Computed values

Q: What does CCSD(T)//ωB97X-D3(BJ) give for gaseous Co(OMe)2 (name: dimethoxocobalt) (remark: not checked against measurements)?
A: The adiabatic ionization energy is 8.53 eV.